Calculated properties

AsNiSi (F4̄3m) / r2SCAN / D(E) averaged from about 0.2 eV below to about 0.2 eV above E_F: 0.526 states/eV per atom / ⟨v_F⟩: 6.266 10⁵ m/s